{"compound": "tetragonal Ni5Al4Si6", "space_group": "I4/mmm", "method": "r2SCAN", "crystal density [g/cm3]": 4.64, "signed distance to the hull of all other phases (positive above) [meV/atom]": -22, "atomization energy per atom [eV atom⁻¹]": 4.85, "electronic density of states at the Fermi level N(EF) [per eV per atom]": 0.25}